DFT results

ordered Si0.5Ge0.25Sn0.25 (space group P-4m2), (001) in-plane biaxial strain of -0.5%
functional: GGA-PBEsol
θ_D^el: 374.2 K